First-principles data

compound  space group  method  N(E_F) [per eV per atom]
Ti₂WGa  P4/mmm  r2SCAN meta-GGA  0.52